## SnCo7 (Fm-3m), +2.4% axial strain in the [110] direction
MACE-MPA-0 (machine-learned potential) results
total energy per atom referenced to zero strain: 4.088 meV per atom
σ (uniaxial, tension positive): 4.261 GPa

## ZnSrO2 (R-3m), +2% equibiaxial strain in (10-10), other strain components zero
MACE-MPA-0 (machine-learned potential) results
total energy per atom referenced to zero strain: 7.749 meV per atom
direction-averaged in-plane stress σip (positive for tension): 3.052 GPa

## AlIn4PAs4 (Cm), (001) plane strained biaxially by +1%
SevenNet-l3i5+D3(BJ) (machine-learned potential) results
total energy per atom referenced to zero strain: 1.499 meV per atom
direction-averaged in-plane stress σip (positive for tension): 0.893 GPa

## Ca4SbBr5 (C2/m), +1.5% axial strain in the [010] direction
PET-OMat-S (machine-learned potential) results
total energy per atom referenced to zero strain: 0.916 meV per atom
σ (uniaxial, tension positive): 0.559 GPa

## Rh7Ti (Fm-3m), (110) plane strained biaxially by -1%
DFT (PBEsol) results
total energy per atom referenced to zero strain: 5.149 meV per atom
direction-averaged in-plane stress σip (positive for tension): -6.209 GPa

## tetragonal CaTiO3 (I4/mcm), -4.5% biaxial strain in the (001) plane, other dimensions held
rigid-ion Morse (force field) results
total energy per atom referenced to zero strain: 65.12 meV per atom
direction-averaged in-plane stress σip (positive for tension): -23.21 GPa

## α-TeO2, (001) plane strained biaxially by +2%
PET-OMat-S (machine-learned potential) results
total energy per atom referenced to zero strain: 2.404 meV per atom
direction-averaged in-plane stress σip (positive for tension): 1.133 GPa

## In6N5As (P31m), -1.6% axial strain in the [11-20] direction
DFT (r2SCAN) results
total energy per atom referenced to zero strain: 1.890 meV per atom
σ (uniaxial, tension positive): -2.098 GPa

## NiCu4Pt2Rh (I4/mmm), (001) plane strained biaxially by -1.5%
PET-OMat-S (machine-learned potential) results
total energy per atom referenced to zero strain: 2.776 meV per atom
direction-averaged in-plane stress σip (positive for tension): -2.349 GPa

## alpha-Si3N4, [0001], [11-20] shear strain component = +5.4%
GFN1-xTB (tight binding) results
total energy per atom referenced to zero strain: 8.538 meV per atom
τ_shear: 4.434 GPa

## CoCsCl3 (P63/mmc), (0001) plane strained biaxially by +1.5%
DFT (PBEsol) results
remark: doubtful
total energy per atom referenced to zero strain: 1.101 meV per atom

## ordered In0.5Al0.5As (P3m1), (11-20) plane strained biaxially by -3%
PET-OMAD-S (machine-learned potential) results
total energy per atom referenced to zero strain: 15.45 meV per atom
direction-averaged in-plane stress σip (positive for tension): -3.170 GPa

## CuMnHf4 (P4/mmm), ε = +1% along [100], all other strain components zero
PET-OMat-S (machine-learned potential) results
total energy per atom referenced to zero strain: 1.105 meV per atom
σ (uniaxial, tension positive): 1.959 GPa

## Ag2Al2S3Te (C2), +1.6% uniaxial strain along [001], other dimensions held
DFT (r2SCAN) results
total energy per atom referenced to zero strain: 1.476 meV per atom
σ (uniaxial, tension positive): 1.301 GPa

## trigonal GeSb4Te7, [0001], [1-100] shear strain component = +4.5%
r2SCAN+rVV10 results
total energy per atom referenced to zero strain: 5.281 meV per atom
τ_shear: 1.215 GPa

## Al7Cu2Pt5 (Cmmm), (001) plane strained biaxially by -2.4%
PET-OMat-S (machine-learned potential) results
total energy per atom referenced to zero strain: 4.886 meV per atom
direction-averaged in-plane stress σip (positive for tension): -2.298 GPa

## Al2Ni (C2/m), (100) plane strained biaxially by +1.5%
EAM (force field) results
total energy per atom referenced to zero strain: 4.254 meV per atom
direction-averaged in-plane stress σip (positive for tension): 3.263 GPa

## AlZnTi (P63/mmc), -2% axial strain in the [1-100] direction
DFT (r2SCAN) results
total energy per atom referenced to zero strain: 4.156 meV per atom
σ (uniaxial, tension positive): -4.488 GPa

## Mn2Hf3Si4 (C2/m), +1.5% biaxial strain in the (001) plane
DFT (r2SCAN) results
remark: doubtful
total energy per atom referenced to zero strain: 7.336 meV per atom

## AlAg6Co (P4/mmm), (001) plane strained biaxially by +0.75%
MACE-MPA-0 (machine-learned potential) results
total energy per atom referenced to zero strain: 0.509 meV per atom
direction-averaged in-plane stress σip (positive for tension): 0.635 GPa

## Ta2Ru4CoNi (P4/mmm), -1% uniaxial strain along [001]
mBEEF results
remark: doubtful
total energy per atom referenced to zero strain: 0.874 meV per atom

## Ti2CaBaO6 (Amm2), (010) plane strained biaxially by -1.5%
MACE-MPA-0 (machine-learned potential) results
total energy per atom referenced to zero strain: 5.196 meV per atom
direction-averaged in-plane stress σip (positive for tension): -4.560 GPa

## Ru2PuSi2 (Fmmm), (001) plane strained biaxially by +2.4%
PET-OMat-S (machine-learned potential) results
remark: not the ground state
total energy per atom referenced to zero strain: 15.40 meV per atom
direction-averaged in-plane stress σip (positive for tension): 6.114 GPa

## Al2CuInO4 (P-6m2), -0.75% axial strain in the [11-20] direction
DFT (r2SCAN) results
total energy per atom referenced to zero strain: 0.630 meV per atom
σ (uniaxial, tension positive): -2.280 GPa

## TeI4 (I41/amd), +0.75% axial strain in the [001] direction
r2SCAN+D3(BJ) results
total energy per atom referenced to zero strain: 0.101 meV per atom
σ (uniaxial, tension positive): 0.125 GPa

## In2Al4As5Bi (P3m1), (0001) plane strained biaxially by -2.25%
MACE-MPA-0 (machine-learned potential) results
total energy per atom referenced to zero strain: 10.13 meV per atom
direction-averaged in-plane stress σip (positive for tension): -2.784 GPa

## Au4NbMg3 (P4/mmm), (001) plane strained biaxially by +2%
DFT (PBEsol) results
total energy per atom referenced to zero strain: 3.868 meV per atom
direction-averaged in-plane stress σip (positive for tension): 1.445 GPa

## Ag15P4S16Cl3 (I-43d), (110) plane strained biaxially by -1.5%
r2SCAN+D3(BJ) results
remark: doubtful: the cells may differ in a second way, such as a distortion that only some of them made, so their differences needn't come from the stated change
total energy per atom referenced to zero strain: -2.007 meV per atom
direction-averaged in-plane stress σip (positive for tension): 0.004 GPa

## GaAl3P2Sb2 (Cm), +2% biaxial strain in the (001) plane
DFT (r2SCAN) results
total energy per atom referenced to zero strain: 7.779 meV per atom
direction-averaged in-plane stress σip (positive for tension): 2.478 GPa

## Ti5Te4 (I4/m), +0.8% biaxial strain in the (100) plane
PET-OMat-S (machine-learned potential) results
total energy per atom referenced to zero strain: 0.658 meV per atom
direction-averaged in-plane stress σip (positive for tension): 0.644 GPa

## pyrite-type PbO2 (Pa-3), +4.5% axial strain in the [001] direction
DFT (LDA) results
total energy per atom referenced to zero strain: 10.62 meV per atom
σ (uniaxial, tension positive): 5.821 GPa

## SnSSe (P63mc), (0001) plane strained biaxially by +3%
PET-OMat-S+D3(BJ) (machine-learned potential) results
total energy per atom referenced to zero strain: 16.25 meV per atom
direction-averaged in-plane stress σip (positive for tension): 3.242 GPa